Crystal, Case, Functional, Remark, Result
PtSSe (S-Pt-Se from the bottom) on SnS2 bilayer sliding from AbC AbC to AbC BcA stacking, "sites labeled bottom to top, uppercase for anions and lowercase for cations, strained to the same lattice parameter", LDA, not checked against measurements, lattice constant 3.607 Å; change in the electrostatic potential step (vacuum above minus below) 150.2 mV; switchable 2D polarization (half the magnitude of the change in the vertical dipole per area) 0.665 pC/m; sliding barrier (out of AbC AbC stacking) 41.54 meV per unit cell; sliding barrier per area (out of AbC AbC stacking) 3.686 meV/Å²; sliding barrier (out of AbC BcA stacking) 21.49 meV per unit cell
Si on Ga's site with added H near the interface of SiO2 on the polar faces of GaN, "3.3 Å from the SiO2/Ga-face GaN(0001) interface (interface 1), on the GaN side", HSE06, one site in one model; not checked against measurements, binding energy (positive if bound) relative to a free H atom (charge 0 before and after) 1.25 eV; binding energy (positive if bound) relative to a free H atom (Fermi level at the VBM of GaN) 3.27 eV; binding energy (positive if bound) relative to a free H atom (Fermi level at mid-gap of GaN) 1.67 eV; binding energy (positive if bound) relative to a free H atom (Fermi level at the CBM of GaN) 1.25 eV
Ge(110):H (one H per top Ge atom) after 2.2 nm⁻² of the H is displaced by Cl, surface unit cell of 1.36 nm², r²SCAN+rVV10, -, number of broken back bonds in the cell 0
gas-phase dissociation Sc(vinyl)3 → Sc(vinyl)2 + C2H3, -, r²SCAN-D4//ωB97X-D3(BJ), not checked against measurements, bond dissociation energy at 0 K 3.41 eV